Calculated properties

Within r2SCAN meta-GGA, LaCePr2N4 (space group No. 10) is found to have a net moment μ_net not counting the praseodymium 4f electrons of 0.56 μB per formula unit, a μ0M excluding Pr 4f moments of 0.047 T and a Fermi-level spin polarization in percent (Pr 4f moments excluded) of 74.